r2SCAN+rVV10 run on Ba₃La₃MgSe₈ (R3̄m) finished: band center ε_4p − E_F of occupied Se states = -3.49 eV
r2SCAN+rVV10 run on Rb₂MnU₂S₆ (C2/m) finished: band center ε_5f − E_F of occupied U states = -1.21 eV, number of electrons in occupied 3p states per S atom = 4.7, band center ε_3p − E_F of occupied S states = -3.31 eV
r2SCAN meta-GGA run on Yb₄Rh₇As₆ (Im3̄m) finished: band center ε_4s − E_F of occupied As states = -11.98 eV, number of electrons in occupied 4p states per As atom = 3.4, band center ε_4p − E_F of occupied As states = -4.25 eV
r2SCAN meta-GGA run on HoRu₂SiC (Cmcm) finished: band center ε_2p − E_F of occupied C states = -4.43 eV
r2SCAN+rVV10 run on EuMg₅Bi₂Sb₂ (P3̄m1) finished: band center ε_6p − E_F of occupied Bi states = -2.76 eV, number of electrons in occupied 5s states per Sb atom = 1.6, band center ε_5s − E_F of occupied Sb states = -9.78 eV, number of electrons in occupied 5p states per Sb atom = 4.5, band center ε_5p − E_F of occupied Sb states = -2.84 eV
r2SCAN meta-GGA run on copper indium sulfide (CuInS₂) (R3m) finished: band center ε_3p − E_F of occupied S states = -4.73 eV
r2SCAN+rVV10 run on RbSn₄S₈ (C2/m) finished: band center ε_3p − E_F of occupied S states = -3.86 eV
r2SCAN+rVV10 run on La₈GeAs₃Se₄ (R3̄m) finished: band center ε_4p − E_F of occupied Se states = -4.15 eV
r2SCAN meta-GGA run on Eu₃Pd₄As₄ (Pmmm) finished: band center ε_4s − E_F of occupied As states = -11.47 eV, number of electrons in occupied 4p states per As atom = 3.6, band center ε_4p − E_F of occupied As states = -3.47 eV
r2SCAN+rVV10 run on La₆GeAs₂S₃ (C2/m) finished: band center ε_3p − E_F of occupied S states = -4.31 eV
r2SCAN+rVV10 run on La₅Sb₄Te (Immm) finished: band center ε_5p − E_F of occupied Sb states = -2.19 eV, number of electrons in occupied 5s states per Te atom = 1.6, band center ε_5s − E_F of occupied Te states = -11.94 eV, number of electrons in occupied 5p states per Te atom = 4.5, band center ε_5p − E_F of occupied Te states = -3.70 eV
r2SCAN+rVV10 run on AuNpI₆ (C2/m) finished: band center ε_5p − E_F of occupied I states = -2.32 eV
r2SCAN+rVV10 run on Y₈Ge₃AsTe₃ (R3̄m) finished: band center ε_5p − E_F of occupied Te states = -3.89 eV
r2SCAN+rVV10 run on Tl₄Y₃PaTe₈ (R3̄m) finished: band center ε_5f − E_F of occupied Pa states = -0.65 eV, number of electrons in occupied 5s states per Te atom = 1.7, band center ε_5s − E_F of occupied Te states = -11.93 eV, number of electrons in occupied 5p states per Te atom = 4.5, band center ε_5p − E_F of occupied Te states = -3.43 eV
r2SCAN+rVV10 run on Cs₃Ce₂SnS₆ (C2/m) finished: band center ε_5s − E_F of occupied Sn states = -5.10 eV, number of electrons in occupied 5p states per Sn atom = 1.6, number of electrons in occupied 3p states per S atom = 4.8, band center ε_3p − E_F of occupied S states = -2.37 eV
r2SCAN+rVV10 run on K3CaCe2S6 (C2/m) finished: band center ε_3p − E_F of occupied S states = -2.33 eV